{"compound": "ordered HgS0.5Se0.5", "space_group": "Pmmn, orthorhombic", "method": "MACE-MPA-0 (machine-learned potential)", "cell volume per atom [Å³/atom]": 23}
{"compound": "Pt2SSe5Sn", "space_group": "P3m1, trigonal", "method": "mBEEF", "average DOS within approximately ±0.2 eV of the Fermi level [states/eV per atom]": 0.115}